According to DFT-PBEsol, the complex formed by a substitutional In impurity and an interstitial Li atom (In_{Ge}–Li_{i}) in diamond-cubic Ge (exp. lattice, q = 0, C3v) has an average Li–Ge bond length (3 bonds of the defect Li, 64-site supercell, single k-point) of 2.572 Å.